Calculated properties

At the HSE06 hybrid DFT level, a substitutional N impurity at the O site adjacent to a substitutional Cl impurity at the O site in sapphire (aluminum(III) oxide) (remark: Cl_O–N_O(+4) may not be converged; the host may rearrange around Cl_O–N_O(+4)) shows a transition level above valence band (+4/+2) of 0.73 eV and a transition level below conduction band (+4/+2) of 7.37 eV.

According to r²SCAN+U, the As2CaFeO10Zn(001) surface (space group #2) (outermost layer a half-occupied layer of CaO2, subsurface As) has an outer atoms move out from slab middle (Ca) of -0.38 Å.